With r2SCAN on HSE06 geometries, we obtain for interstitial sodium in alpha-quartz silica (space group #154) (charge 0, spin 1/2, about C1 symmetry, nucleus: Na with 6 O at 2.18 to 2.42 Å, part of the defect, 2.71 Å from the atom with the most spin) (remark: this charge is never the stable one; the isotropic part lacks core polarization) a ²³Na Fermi contact term of 8.66 MHz and an anisotropic ²³Na hyperfine constant b (A∥ = a + 2b) of 0.44 MHz.
Calculations on a sodium substitutional on gallium in GaN (gallium nitride) (charge -1, spin 1/2, about Cs symmetry, nucleus: Na with 4 N at 2.19 to 2.26 Å, part of the defect, 2.26 Å from the atom with the most spin) with r2SCAN on HSE06 geometries (remark: the isotropic part lacks core polarization) yield a ²³Na Fermi contact term of -19.5 MHz and an anisotropic ²³Na hyperfine constant b (A∥ = a + 2b) of 10.3 MHz.
With DD-PBE0 on HSE06 geometries, we obtain for Na on Hf's site in monoclinic HfO2 (space group P21/c) (charge -2, spin 1/2, about C1 symmetry, nucleus: Na with 7 O at 2.20 to 2.45 Å, part of the defect, 2.36 Å from the atom with the most spin) (remark: this charge is never the stable one; the isotropic part lacks core polarization) a ²³Na Fermi contact term of 3.72 MHz and an anisotropic ²³Na hyperfine constant b (A∥ = a + 2b) of 3.38 MHz.
Calculations on a sodium substitutional on gallium in monoclinic gallium oxide (charge -1, spin 1/2, on the Ga site with 6 O at a mean 2.00 Å, about C1 symmetry, nucleus: Na with 6 O at 2.11 to 2.28 Å, part of the defect, 2.28 Å from the atom with the most spin) with DD-PBE0 on HSE06 geometries (remark: the isotropic part lacks core polarization) yield a ²³Na Fermi contact term of -2.93 MHz and an anisotropic ²³Na hyperfine constant b (A∥ = a + 2b) of 2.86 MHz.